Relaxed structures from a DFT study of CHNH2 adsorbed on Al-terminated NiAl(100)

They can include metastable forms and reference structures, such as a clean host or a free molecule. Learned potentials proposed many of the starting structures, and made any amorphous part.

A slab (Al48CH3NNi36), relaxed in rev-vdW-DF2 with the first 48 atoms held:
89
Lattice="10.3862 0 0 -3.9947 9.5872 0 0 0 25" pbc="T T F"
Al 1.997 0.4 6
Al 5.992 1.198 6
Al -0.399 1.997 6
Al 3.595 2.796 6
Al 7.59 3.595 6
Al 1.198 4.394 6
Al 5.193 5.193 6
Al -1.198 5.992 6
Al 2.796 6.791 6
Al 6.791 7.59 6
Al 0.399 8.389 6
Al 4.394 9.188 6
Ni 0 0 7.44
Ni 3.995 0.799 7.44
Ni 7.989 1.598 7.44
Ni 1.598 2.397 7.44
Ni 5.593 3.196 7.44
Ni -0.799 3.995 7.44
Ni 3.196 4.794 7.44
Ni 7.19 5.593 7.44
Ni 0.799 6.392 7.44
Ni 4.794 7.19 7.44
Ni -1.598 7.989 7.44
Ni 2.397 8.788 7.44
Al 1.997 0.4 8.881
Al 5.992 1.198 8.881
Al -0.399 1.997 8.881
Al 3.595 2.796 8.881
Al 7.59 3.595 8.881
Al 1.198 4.394 8.881
Al 5.193 5.193 8.881
Al -1.198 5.992 8.881
Al 2.796 6.791 8.881
Al 6.791 7.59 8.881
Al 0.399 8.389 8.881
Al 4.394 9.188 8.881
Ni 0 0 10.321
Ni 3.995 0.799 10.321
Ni 7.989 1.598 10.321
Ni 1.598 2.397 10.321
Ni 5.593 3.196 10.321
Ni -0.799 3.995 10.321
Ni 3.196 4.794 10.321
Ni 7.19 5.593 10.321
Ni 0.799 6.392 10.321
Ni 4.794 7.19 10.321
Ni -1.598 7.989 10.321
Ni 2.397 8.788 10.321
Al 7.62 3.59 11.741
Al 1.216 4.42 11.749
Al 2.004 0.411 11.77
Al 6.012 1.153 11.764
Al -0.408 1.986 11.775
Al 3.589 2.799 11.758
Al 5.189 5.203 11.776
Al -1.231 6.004 11.754
Al 2.809 6.822 11.81
Al 6.752 7.572 11.793
Al 0.403 8.423 11.78
Al 4.393 9.137 11.815
Ni 5.637 3.156 13.065
Ni 0.028 0.009 13.23
Ni 1.588 2.438 13.246
Ni -0.739 4.035 13.15
Ni 3.204 4.792 13.212
Ni 0.743 6.459 13.19
Ni -1.631 7.993 13.193
Ni 4.019 0.874 13.287
Ni 7.99 1.505 13.32
Ni 7.127 5.566 13.31
Ni 2.37 8.814 13.411
Ni 4.799 6.982 13.494
Al 7.712 3.586 14.498
Al 2.002 0.4 14.619
Al -0.38 2.022 14.624
Al 3.489 2.828 14.641
Al 1.165 4.461 14.608
Al -1.216 5.998 14.597
Al 6.819 7.595 14.643
Al 0.322 8.421 14.636
Al 4.445 9.106 14.636
Al 5.976 1.32 14.665
Al 2.711 6.731 14.658
Al 5.217 4.892 14.793
C 4.643 3.44 16.167
N 5.566 2.252 16.46
H 6.42 2.534 16.966
H 5.068 1.595 17.078
H 4.185 3.787 17.108

A slab (Al48CH3NNi36), relaxed in rev-vdW-DF2 with the first 48 atoms held:
89
Lattice="10.3862 0 0 -3.9947 9.5872 0 0 0 25" pbc="T T F"
Al 1.997 0.4 6
Al 5.992 1.198 6
Al -0.399 1.997 6
Al 3.595 2.796 6
Al 7.59 3.595 6
Al 1.198 4.394 6
Al 5.193 5.193 6
Al -1.198 5.992 6
Al 2.796 6.791 6
Al 6.791 7.59 6
Al 0.399 8.389 6
Al 4.394 9.188 6
Ni 0 0 7.44
Ni 3.995 0.799 7.44
Ni 7.989 1.598 7.44
Ni 1.598 2.397 7.44
Ni 5.593 3.196 7.44
Ni -0.799 3.995 7.44
Ni 3.196 4.794 7.44
Ni 7.19 5.593 7.44
Ni 0.799 6.392 7.44
Ni 4.794 7.19 7.44
Ni -1.598 7.989 7.44
Ni 2.397 8.788 7.44
Al 1.997 0.4 8.881
Al 5.992 1.198 8.881
Al -0.399 1.997 8.881
Al 3.595 2.796 8.881
Al 7.59 3.595 8.881
Al 1.198 4.394 8.881
Al 5.193 5.193 8.881
Al -1.198 5.992 8.881
Al 2.796 6.791 8.881
Al 6.791 7.59 8.881
Al 0.399 8.389 8.881
Al 4.394 9.188 8.881
Ni 0 0 10.321
Ni 3.995 0.799 10.321
Ni 7.989 1.598 10.321
Ni 1.598 2.397 10.321
Ni 5.593 3.196 10.321
Ni -0.799 3.995 10.321
Ni 3.196 4.794 10.321
Ni 7.19 5.593 10.321
Ni 0.799 6.392 10.321
Ni 4.794 7.19 10.321
Ni -1.598 7.989 10.321
Ni 2.397 8.788 10.321
Al 1.98 0.409 11.77
Al 5.994 1.199 11.771
Al -0.443 1.993 11.781
Al 3.581 2.809 11.775
Al 7.579 3.569 11.785
Al 1.194 4.436 11.782
Al 5.202 5.152 11.772
Al -1.174 6.013 11.779
Al 2.806 6.779 11.78
Al 6.827 7.6 11.766
Al 0.399 8.383 11.771
Al 4.403 9.184 11.779
Ni 3.999 0.793 13.169
Ni 1.509 2.455 13.205
Ni -0.826 4.026 13.233
Ni 7.23 5.583 13.207
Ni 4.887 7.128 13.179
Ni 2.382 8.793 13.181
Ni 10.383 -0.001 13.282
Ni 5.571 3.114 13.314
Ni 3.209 4.788 13.302
Ni -1.544 8.036 13.29
Ni 7.892 1.537 13.362
Ni 0.828 6.496 13.36
Al 1.997 0.467 14.59
Al -0.451 2.009 14.609
Al 3.529 2.752 14.605
Al 7.582 3.603 14.628
Al 1.175 4.433 14.614
Al 5.237 5.16 14.614
Al -1.197 6.014 14.631
Al 2.888 6.827 14.609
Al 6.835 7.578 14.613
Al 4.394 9.094 14.602
Al 5.921 1.142 14.784
Al 0.421 8.476 14.774
C 5.143 0.106 16.35
H 4.257 0.617 16.767
H 2.81 8.711 17.098
N 1.964 9.202 17.407
H 1.476 8.657 18.12
